{"compound": "W self-diffusion along the Σ5 (001) twist grain boundary in bcc W", "method": "PBEsol", "remark": "the same calculation in r2SCAN missed its lab check", "V_W migration barrier along [310] [eV]": 0.82, "V_W migration barrier along [1̄30] [eV]": 0.82, "Em^SIA along [310] for W [eV]": 0.45, "Em^SIA along [1̄30] for W [eV]": 0.45}